## monoclinic LiSn2I5 in No. 5
PBEsol results
electron effective mass m*: 0.20 mₑ

## cubic MgLaCu2 in No. 225, +3.6% biaxial strain in (111), no Poisson relaxation
HSE06 results
softest optical mode frequency at q = 0 (negative if unstable): 49.02 cm-1

## tetragonal Pb3ZnSe4 in No. 123
PET-OMat-S (machine-learned potential) results
modulus of rigidity (Hill average): 22.36 GPa
modulus of elasticity (Hill average): 57.51 GPa
elastic modulus C11: 74.09 GPa
elastic modulus C12: 43.76 GPa
elastic modulus C13: 14.84 GPa
elastic modulus C33: 108.0 GPa

## Zr2In2N in R-3m
PBEsol results
incompressibility: 113 GPa

## hexagonal TaPtSi in No. 186
PBEsol results
ΔEf: -0.58 eV atom⁻¹

## rhombohedral In2Ga5As7 in No. 160, with the lattice vectors of In2Ga5P7
PBE0 results
calculated VBM–CBM gap: 1.99 eV

## trigonal In2Ga4N3Sb3 in No. 156
PBEsol results
incompressibility: 72 GPa

## monoclinic ScTeSe in No. 8
PET-MAD-S 1.6 (machine-learned potential) results
softest optical mode frequency at q = 0 (negative if unstable): 66.03 cm-1